| crystal | space group | functional | result |
|---|---|---|---|
| Pd8AgBi2 | C2/m | DFT (r2SCAN) | unscreened free-electron (Drude) plasma energy 3.51 eV; minimum unscreened ħω_p over polarizations 3.14 eV; localized surface plasmon resonance quality factor −ε1/ε2 at 633 nm 0.35; solar absorptance of an opaque sample 35 %; visible light transmittance of a 10 nm film 23 %; hyperbolic window width 0.00 eV |
| InPt3Sc2 | P-3m1 | DFT (r2SCAN) | unscreened free-electron (Drude) plasma energy 4.74 eV; minimum unscreened ħω_p over polarizations 4.68 eV; lowest-energy plasmon 12.18 eV; localized surface plasmon resonance quality factor −ε1/ε2 at 633 nm 1.2; solar absorptance of an opaque sample 33 %; visible light transmittance of a 10 nm film 54 % |
| LaPdCuGa2 | P4/nmm | DFT (r2SCAN) | unscreened free-electron (Drude) plasma energy 4.85 eV; minimum unscreened ħω_p over polarizations 3.58 eV; lowest-energy plasmon 12.89 eV; localized surface plasmon resonance quality factor −ε1/ε2 at 633 nm 0.69; solar absorptance of an opaque sample 35 %; visible light transmittance of a 10 nm film 36 % |
| Sc3CuAl3Ge2 | P-62m | DFT (r2SCAN) | unscreened free-electron (Drude) plasma energy 3.52 eV; minimum unscreened ħω_p over polarizations 2.89 eV; lowest-energy plasmon 16.01 eV; solar absorptance of an opaque sample 45 %; visible light transmittance of a 10 nm film 20 %; hyperbolic window width 0.00 eV |
| SrNiRh2Ga4 | R-3m | DFT (r2SCAN) | unscreened free-electron (Drude) plasma energy 4.38 eV; minimum unscreened ħω_p over polarizations 1.75 eV; lowest-energy plasmon 13.81 eV; localized surface plasmon resonance quality factor −ε1/ε2 at 633 nm 0.57; solar absorptance of an opaque sample 41 %; visible light transmittance of a 10 nm film 38 % |
| TiAgAu | P4/nmm | DFT (r2SCAN) | unscreened free-electron (Drude) plasma energy 4.20 eV; minimum unscreened ħω_p over polarizations 2.95 eV; lowest-energy plasmon 11.40 eV; localized surface plasmon resonance quality factor −ε1/ε2 at 633 nm 0.42; solar absorptance of an opaque sample 38 %; visible light transmittance of a 10 nm film 22 % |
| Mo5W5V2 | C2/m | DFT (r2SCAN) | unscreened free-electron (Drude) plasma energy 6.81 eV; minimum unscreened ħω_p over polarizations 6.46 eV; lowest-energy plasmon 15.67 eV; localized surface plasmon resonance quality factor −ε1/ε2 at 633 nm 0.01; solar absorptance of an opaque sample 36 %; visible light transmittance of a 10 nm film 17 % |
| Pd4AuS | C2/c | DFT (r2SCAN) | unscreened free-electron (Drude) plasma energy 3.67 eV; minimum unscreened ħω_p over polarizations 3.54 eV; localized surface plasmon resonance quality factor −ε1/ε2 at 633 nm 0.07; solar absorptance of an opaque sample 41 %; visible light transmittance of a 10 nm film 23 %; hyperbolic window width 0.00 eV |
| TiSbSe4 | C2/m | r2SCAN+rVV10 | unscreened free-electron (Drude) plasma energy 2.70 eV; minimum unscreened ħω_p over polarizations 1.23 eV; lowest-energy plasmon 7.60 eV; onset of interband transitions 0.31 eV; solar absorptance of an opaque sample 63 %; visible light transmittance of a 10 nm film 49 % |
| Al3Pt2Sc2Ge | Cm | DFT (r2SCAN) | unscreened free-electron (Drude) plasma energy 3.49 eV; minimum unscreened ħω_p over polarizations 2.37 eV; lowest-energy plasmon 16.66 eV; solar absorptance of an opaque sample 46 %; visible light transmittance of a 10 nm film 23 %; hyperbolic window width 0.00 eV |
| Hf4NiC2 | Cmcm | DFT (r2SCAN) | unscreened free-electron (Drude) plasma energy 3.28 eV; minimum unscreened ħω_p over polarizations 1.74 eV; lowest-energy plasmon 19.33 eV; solar absorptance of an opaque sample 48 %; visible light transmittance of a 10 nm film 32 %; hyperbolic window width 0.00 eV |
| Ti4C3 | C2/m | DFT (r2SCAN) | unscreened free-electron (Drude) plasma energy 3.19 eV; minimum unscreened ħω_p over polarizations 2.79 eV; lowest-energy plasmon 12.46 eV; solar absorptance of an opaque sample 50 %; visible light transmittance of a 10 nm film 29 %; hyperbolic window width 0.00 eV |
| InTeS2 | R-3m | r2SCAN+rVV10 | unscreened free-electron (Drude) plasma energy 3.60 eV; minimum unscreened ħω_p over polarizations 1.83 eV; lowest-energy plasmon 17.01 eV; onset of interband transitions 0.73 eV; solar absorptance of an opaque sample 57 %; visible light transmittance of a 10 nm film 54 % |
| CrMo2V | Fm-3m | DFT (r2SCAN) | unscreened free-electron (Drude) plasma energy 7.02 eV; lowest-energy plasmon 11.14 eV; solar absorptance of an opaque sample 33 %; visible light transmittance of a 10 nm film 12 %; average interband contribution to Im(ε) in the 800–2500 nm range 44 |
| RhNiZrHf | F-43m | DFT (r2SCAN) | unscreened free-electron (Drude) plasma energy 5.71 eV; lowest-energy plasmon 12.31 eV; localized surface plasmon resonance quality factor −ε1/ε2 at 633 nm 0.49; solar absorptance of an opaque sample 39 %; visible light transmittance of a 10 nm film 44 %; average interband contribution to Im(ε) in the 800–2500 nm range 27 |
| SnAuMg6 | P4/mmm | DFT (r2SCAN) | unscreened free-electron (Drude) plasma energy 6.54 eV; minimum unscreened ħω_p over polarizations 6.43 eV; lowest-energy plasmon 11.57 eV; localized surface plasmon resonance quality factor −ε1/ε2 at 633 nm 0.92; solar absorptance of an opaque sample 24 %; visible light transmittance of a 10 nm film 17 % |
| TiNb2Pd | P4mm | DFT (r2SCAN) | unscreened free-electron (Drude) plasma energy 4.45 eV; minimum unscreened ħω_p over polarizations 3.47 eV; lowest-energy plasmon 11.78 eV; localized surface plasmon resonance quality factor −ε1/ε2 at 633 nm 0.36; solar absorptance of an opaque sample 34 %; visible light transmittance of a 10 nm film 18 % |
| AuPtNb | Cmcm | DFT (r2SCAN) | unscreened free-electron (Drude) plasma energy 4.84 eV; minimum unscreened ħω_p over polarizations 2.64 eV; lowest-energy plasmon 12.44 eV; solar absorptance of an opaque sample 42 %; visible light transmittance of a 10 nm film 21 %; hyperbolic window width 0.00 eV |
| OsLuB2 | Pnma | DFT (r2SCAN) | unscreened free-electron (Drude) plasma energy 2.02 eV; minimum unscreened ħω_p over polarizations 1.86 eV; lowest-energy plasmon 21.32 eV; solar absorptance of an opaque sample 52 %; visible light transmittance of a 10 nm film 24 %; hyperbolic window width 0.00 eV |
| PdTi3C | I4/mcm | DFT (r2SCAN) | unscreened free-electron (Drude) plasma energy 2.89 eV; minimum unscreened ħω_p over polarizations 2.56 eV; lowest-energy plasmon 11.70 eV; solar absorptance of an opaque sample 47 %; visible light transmittance of a 10 nm film 24 %; hyperbolic window width 0.00 eV |
| Ga4Ag | Imma | DFT (r2SCAN) | unscreened free-electron (Drude) plasma energy 8.20 eV; minimum unscreened ħω_p over polarizations 7.49 eV; lowest-energy plasmon 12.76 eV; localized surface plasmon resonance quality factor −ε1/ε2 at 633 nm 1.5; solar absorptance of an opaque sample 15 %; visible light transmittance of a 10 nm film 11 % |
| Sc2ZrNi3 | Cmmm | DFT (r2SCAN) | unscreened free-electron (Drude) plasma energy 5.27 eV; minimum unscreened ħω_p over polarizations 4.75 eV; lowest-energy plasmon 13.41 eV; solar absorptance of an opaque sample 43 %; visible light transmittance of a 10 nm film 39 %; hyperbolic window width 0.00 eV |
| MnCo2Zn | P4/mmm | DFT (r2SCAN) | unscreened free-electron (Drude) plasma energy 3.39 eV; minimum unscreened ħω_p over polarizations 1.87 eV; lowest-energy plasmon 14.00 eV; solar absorptance of an opaque sample 43 %; visible light transmittance of a 10 nm film 20 %; hyperbolic window width 0.00 eV |
| Pd21Sr2As6 | Fm-3m | DFT (r2SCAN) | unscreened free-electron (Drude) plasma energy 2.67 eV; lowest-energy plasmon 14.97 eV; localized surface plasmon resonance quality factor −ε1/ε2 at 633 nm 0.25; solar absorptance of an opaque sample 44 %; visible light transmittance of a 10 nm film 29 %; average interband contribution to Im(ε) in the 800–2500 nm range 36 |